Computed values

gaseous TeO2F, name: fluorodioxotellurium | binary-encounter-Bethe (BEB) theory on G0W0 levels//ωB97X-D3(BJ) (remark: not checked against measurements) | total electron ionization cross section at 100 eV: 8.18 Å² | total electron ionization cross section at 200 eV: 7.00 Å² | total electron ionization cross section at 500 eV: 4.37 Å² | total electron ionization cross section at 1000 eV: 2.71 Å²
gaseous TaO(OMe)3, name: trimethoxooxotantalum | binary-encounter-Bethe (BEB) theory on G0W0 levels//ωB97X-D3(BJ) (remark: not checked against measurements) | total electron ionization cross section at 100 eV: 20.3 Å² | total electron ionization cross section at 200 eV: 16.8 Å² | total electron ionization cross section at 500 eV: 10.2 Å² | total electron ionization cross section at 1000 eV: 6.29 Å²
gaseous n-C3F7, name: heptafluoropropyl radical | binary-encounter-Bethe (BEB) theory on G0W0 levels//ωB97X-D3(BJ) (remark: not checked against measurements) | total electron ionization cross section at 100 eV: 12.2 Å² | total electron ionization cross section at 200 eV: 11.5 Å² | total electron ionization cross section at 500 eV: 7.70 Å² | total electron ionization cross section at 1000 eV: 4.94 Å²
gaseous BrNO, name: nitrosyl bromide | binary-encounter-Bethe (BEB) theory on G0W0 levels//ωB97X-D3(BJ) (remark: not checked against measurements) | total electron ionization cross section at 100 eV: 7.21 Å² | total electron ionization cross section at 200 eV: 5.73 Å² | total electron ionization cross section at 500 eV: 3.38 Å² | total electron ionization cross section at 1000 eV: 2.06 Å²
gaseous NbO(OH)3, name: trihydroxooxoniobium | binary-encounter-Bethe (BEB) theory on G0W0 levels//ωB97X-D3(BJ) (remark: not checked against measurements) | total electron ionization cross section at 100 eV: 12.1 Å² | total electron ionization cross section at 200 eV: 10.3 Å² | total electron ionization cross section at 500 eV: 6.43 Å² | total electron ionization cross section at 1000 eV: 3.99 Å²
gaseous NH3, name: ammonia | binary-encounter-Bethe (BEB) theory on G0W0 levels//ωB97X-D3(BJ) (remark: not checked against measurements) | total electron ionization cross section at 100 eV: 3.15 Å² | total electron ionization cross section at 200 eV: 2.55 Å² | total electron ionization cross section at 500 eV: 1.52 Å² | total electron ionization cross section at 1000 eV: 0.925 Å²
gaseous TaCl5(C2H4), name: pentachloro(ethylene)tantalum | binary-encounter-Bethe (BEB) theory on G0W0 levels//ωB97X-D3(BJ) (remark: not checked against measurements) | total electron ionization cross section at 100 eV: 25.9 Å² | total electron ionization cross section at 200 eV: 20.1 Å² | total electron ionization cross section at 500 eV: 11.5 Å² | total electron ionization cross section at 1000 eV: 6.92 Å²
gaseous MnOBr2, name: dibromooxomanganese | binary-encounter-Bethe (BEB) theory on G0W0 levels//ωB97X-D3(BJ) (remark: not checked against measurements) | total electron ionization cross section at 100 eV: 12.3 Å² | total electron ionization cross section at 200 eV: 9.95 Å² | total electron ionization cross section at 500 eV: 6.00 Å² | total electron ionization cross section at 1000 eV: 3.68 Å²
gaseous YCl3(OH2), name: aquatrichloroyttrium | binary-encounter-Bethe (BEB) theory on G0W0 levels//ωB97X-D3(BJ) (remark: not checked against measurements) | total electron ionization cross section at 100 eV: 16.6 Å² | total electron ionization cross section at 200 eV: 12.9 Å² | total electron ionization cross section at 500 eV: 7.44 Å² | total electron ionization cross section at 1000 eV: 4.48 Å²
gaseous SiF(OSiH3), name: fluoro(siloxo)silicon | binary-encounter-Bethe (BEB) theory on G0W0 levels//ωB97X-D3(BJ) (remark: not checked against measurements) | total electron ionization cross section at 100 eV: 9.32 Å² | total electron ionization cross section at 200 eV: 7.57 Å² | total electron ionization cross section at 500 eV: 4.54 Å² | total electron ionization cross section at 1000 eV: 2.77 Å²
gaseous AlBr3(C2H4), name: tribromo(ethylene)aluminium | binary-encounter-Bethe (BEB) theory on G0W0 levels//ωB97X-D3(BJ) (remark: not checked against measurements) | total electron ionization cross section at 100 eV: 19.5 Å² | total electron ionization cross section at 200 eV: 14.6 Å² | total electron ionization cross section at 500 eV: 8.18 Å² | total electron ionization cross section at 1000 eV: 4.86 Å²
gaseous GaF, name: gallium monofluoride | binary-encounter-Bethe (BEB) theory on G0W0 levels//ωB97X-D3(BJ) (remark: not checked against measurements) | total electron ionization cross section at 100 eV: 4.41 Å² | total electron ionization cross section at 200 eV: 3.95 Å² | total electron ionization cross section at 500 eV: 2.69 Å² | total electron ionization cross section at 1000 eV: 1.77 Å²